First-principles data

DFT (r2SCAN) run on amorphous InGaZnO4, Zn atom (with a share of the trapped electrons; neighbours O at 1.94, 2.00 and 2.20 Å; nearest metal In at 2.67 Å; 1.86 Å from the defect) at an O vacancy (charge 0; the missing O was bonded to 2 In, 1 Ga and 1 Zn; nearest metals In at 1.8 Å, Zn at 1.9 Å, Ga at 2.2 Å, In at 2.7 Å and Zn at 3.2 Å) (remark: a learned potential made the glass) finished: gain ΔNs in sphere-integrated s-state occupation, referenced to the same atom in the defect-free system = 0.07